DFT results

At the DD-PBE0 on HSE06 geometries level, the sulfur–zinc complex (SN–ZnAl) in wurtzite AlN (P63mc, No. 186) (charge +1, spin 1/2, about Cs symmetry, nucleus: Al with 4 N at 1.89 to 1.91 Å, 1.91 Å from the atom with the most spin) (remark: the isotropic part lacks core polarization) shows an isotropic ²⁷Al hyperfine coupling a of -21.8 MHz and an axial ²⁷Al hyperfine coupling b (A∥ = a + 2b) of 0.63 MHz.

According to r²SCAN on HSE06 geometries, the fluorine–fluorine complex (FO–FO) in alpha-Al2O3 (R-3c, No. 167) (charge +1, spin 1/2, about C2 symmetry, nucleus: Al with 4 O at 1.80 to 1.99 Å, with the most spin, mean of 2 alike) (remark: this charge is never the stable one; the isotropic part lacks core polarization) has an isotropic ²⁷Al hyperfine coupling a of 608 MHz and an axial ²⁷Al hyperfine coupling b (A∥ = a + 2b) of 24.4 MHz.